Compound  Space group  Method  Volumetric mass density [g/cm^3]  Mean nearest-neighbour (NN) spacing [Å]  Cell parameter a [Å]  Mean distance between the Zn site and its first-shell neighbors [Å]
Zn3In2  R-3m  DFT-PBE  6.540  2.734  4.267  2.975